crystal	system	method	remark	solution energy relative to rutile TiO2 and monoclinic HfO2 [eV per Ti]
vacuum-separated Hf0.5Zr0.5O2 (001) slab containing 6 cation layers and constructed from the monoclinic structure (space group P21/c)	Hf and Zr in alternate planes, 2×1 cell, bare, doped with 1 Ti for Hf per 53 Å² cell, dopants in the middle layers	LDA on r²SCAN+rVV10 geometries	not checked against measurements	0.302